DFT results

r²SCAN on r²SCAN+rVV10 geometries gives an F atom (bonded to C) of intact adsorbed CH2F2 on hydroxyl-covered monoclinic HfO2(-111) with OH densities of 2.3 nm⁻² (terminal) and 2.3 nm⁻² (bridging) (surface coverage 0.76 nm⁻²) a Bader charge of F (ground state) of -0.67 e, a Bader charge of F (with the core hole, counting its charge) of 0.07 e and an adsorbate's gain of Bader electrons with the core hole (which overstates the charge transfer) of 0.09.
r²SCAN on r²SCAN+rVV10 geometries gives an F atom (in F4S, which has no bond to the surface; bonded to S; one of 2 alike) of reacted SF6 (split into F4S (with no bond to the surface) and 2 × F (on Ti)) on NH-terminated TiN(111) (1 ML of NH on the sites of the next N layer) (surface coverage 1.08 nm⁻²) (remark: an idealized termination; other products may be lower; a charge-transfer final state, so the main line may lie higher) a Bader charge of F (with the core hole, counting its charge) of 0.00 e and an adsorbate's gain of Bader electrons with the core hole (which overstates the charge transfer) of 0.83.
r²SCAN gives an extra F atom in amorphous Al60Ti40 (in one cell, at the highest saddle of the easiest endless path, with nearby atoms Al 1.91, Al 1.99, Ti 2.09 Å away) (remark: a learned potential made the glass) a Bader charge of F of -1.03 e, a rough partial volume of F of 9.7 Å³, a change in the cell's magnetic moment on adding F of 1.01 μB and a largest displacement of a host atom (one of Al) of 0.32 Å.
r²SCAN on r²SCAN+rVV10 geometries predicts that a surface F atom (bonded to Zn, and to Mo of the adsorbate; 0.1 Å below the adsorbate-free surface's top heavy atom) beside intact adsorbed MoO2Cl2 on fluorinated hexagonal (wurtzite) ZnO(10-10) with a surface F density of 11.9 nm⁻² (surface coverage 0.75 nm⁻²) (remark: the surface is metastable, as it has a lower form; partly dissociated, with a bond stretched by over 18%; at best metastable, as a reacted form is lower; a bond of the surface opens) has a Bader charge of F (ground state) of -0.73 e and a Bader charge of F (with the core hole, counting its charge) of -0.02 e.
r²SCAN on r²SCAN+rVV10 geometries predicts that an F atom (in F5Mo; bonded to Mo, and to In of the surface; F-Mo 2.07 Å, F-surface In 2.17 Å) of reacted MoF6 (split into F5MoO (with O from the slab, on In) and F (on In)) on bare bixbyite In2O3(111) (coverage 0.56 per nm²) (remark: other products may be lower) has a Bader charge of F (ground state) of -0.75 e, a Bader charge of F (with the core hole, counting its charge) of -0.02 e and an adsorbate's gain of Bader electrons with the core hole (which overstates the charge transfer) of 0.30.